Computed values

gas-phase dissociative electron attachment e⁻ + AlMe2(Me-amd) → AlMe2 + Me-amd⁻, Me-amd: N,N'-dimethylacetamidinato / r2SCAN-D4//ωB97X-D3(BJ) (remark: not checked against measurements) / thermochemical threshold energy at 0 K 3.31 eV
gas-phase dissociative ionization e⁻ + AlMe2(nBu) → AlMe2 + nBu⁺ (rearranged) + 2 e⁻ / PBE0-D3(BJ)//ωB97X-D3(BJ) (remark: not checked against measurements) / thermochemical threshold energy at 0 K 10.23 eV
the gas-phase dissociative electron attachment e⁻ + AlMe2(SiH3) → AlMe2⁻ + SiH3 / r2SCAN-D4//ωB97X-D3(BJ) (remark: not checked against measurements) / thermochemical threshold energy at 0 K 2.08 eV
gas-phase dissociative ionization e⁻ + Si(NHtBu) → Si + NHtBu⁺ (rearranged) + 2 e⁻ / B2GP-PLYP-D3(BJ)//ωB97X-D3(BJ) (remark: not checked against measurements) / thermochemical threshold energy at 0 K 9.10 eV